Calculated properties

transition-state theory on rev-vdW-DF2//r2SCAN+rVV10 predicts that RuO4 adsorbed on a full inhibitor layer of (dimethylamino)trimethylsilane (bound by SiMe3(NMe2) + H* → SiC3H9* + C2H7N; 0.7 per nm²) on methylated amorphous SiO2 with 2.8 × 10¹⁴ Si-CH3/cm² and 1.4 × 10¹⁴ OH/cm² (SiOCH model) (cell footprint 1.45 nm²) (remark: not checked against measurements; one patch of a glass that a learned potential made; the slab may have a lower form; with estimated vibrations) has an Arrhenius parameter E_a of molecular desorption at 250 °C of 0.36 eV, a lg(k_des/s⁻¹), molecular desorption, T = 150 °C of 11.1, a lg(k_des/s⁻¹), molecular desorption, T = 250 °C of 11.9 and a lg(k_des/s⁻¹), molecular desorption, T = 350 °C of 12.5.